First-principles data

Crystal  Symmetry  Method  Volume [Å³ per atom]
Al$_4$N$_2$PAs  I$\bar{4}$  r²SCAN  15.0
VWCN  Amm2  AM05  9.4
Rh5Ge3  Cmmm  N12  13.8
LaYBi2  C2/m  r2SCAN+SOC  34.0